Computed values

According to HSE, W₂Nb₂VCr₃C₆ in Pm has a mean density of states in a window of roughly ±0.4 eV centred on E_F of 0.425 states/eV per atom. At the HSE level, ordered BaSbAs₁.₅P₀.₅ in P1 shows a mean density of states in a window of roughly ±0.4 eV centred on E_F of 0.039 states/eV per atom. According to GFN1-xTB (tight binding), Si6C in R3m has a mean density of states in a window of roughly ±0.4 eV centred on E_F of 0.097 states/eV per atom. According to GGA-PBEsol, a neutral Pt vacancy (site 2 of 3) in FeCo4Pt5 in Pmmm (40-atom cell) has a mean density of states in a window of roughly ±0.4 eV centred on E_F of 1.141 states/eV per atom, a spin polarization around the Fermi energy of -53.84 %, a M_tot per cell of 48.36 μB and a highest spin magnetic moment among all atomic sites of 2.972 μB. At the r²SCAN level, Zn₄Ag₃ in I4/mmm shows a mean density of states in a window of roughly ±0.4 eV centred on E_F of 0.221 states/eV per atom. According to vdW-DF-C09, an In atom occupying a Sn lattice site in CdSnS₂ in P4/mmm (1-in-8 replacement) has a mean density of states in a window of roughly ±0.4 eV centred on E_F of 0.172 states/eV per atom. At the r²SCAN level, Ni substituting for Pt in CrPt4PdP in P4/mmm (1 in 16) shows a mean density of states in a window of roughly ±0.4 eV centred on E_F of 0.618 states/eV per atom, a spin polarization around the Fermi energy of 66.43 %, a M_tot per cell of 13.65 μB and a highest spin magnetic moment among all atomic sites of 3.425 μB. According to DFT-LDA, a neutral Ag monovacancy (site 1 of 2) in silver antimony telluride in P3̄m1 (calculated in a cell of 36 atoms) has a mean density of states in a window of roughly ±0.4 eV centred on E_F of 0.514 states/eV per atom. At the HSE level, a Mn atom occupying a Ti lattice site (site 2 of 2) in Ti₈GaC₄ in C2/m (1-in-16 replacement) shows a mean density of states in a window of roughly ±0.4 eV centred on E_F of 0.408 states/eV per atom. At the r²SCAN level, an Al atom occupying a Mo lattice site in D019 MoCo₃ in P6₃/mmc (Al doping level: 25%) shows a mean density of states in a window of roughly ±0.4 eV centred on E_F of 0.874 states/eV per atom, a spin polarization around the Fermi energy of -36.80 %, a M_tot per cell of 7.119 μB and a highest spin magnetic moment among all atomic sites of 0.911 μB. At the r²SCAN level, Sr4Pd8BiSb3 in Fmm2 shows a mean density of states in a window of roughly ±0.4 eV centred on E_F of 0.416 states/eV per atom and a SrPd₂Bi–SrPd₂Sb mixing energy (Pmmn endmembers as reference) of 0.347 meV/atom. According to r2SCAN+rVV10, neutral Mn on the vanadium site in Ti₃VMn₄ in P4/mmm (calculated in a cell of 32 atoms) (remark: doubtful: the average over energy may be far from the value at the Fermi level itself, and can even change the other way) has a mean density of states in a window of roughly ±0.4 eV centred on E_F of 0.912 states/eV per atom.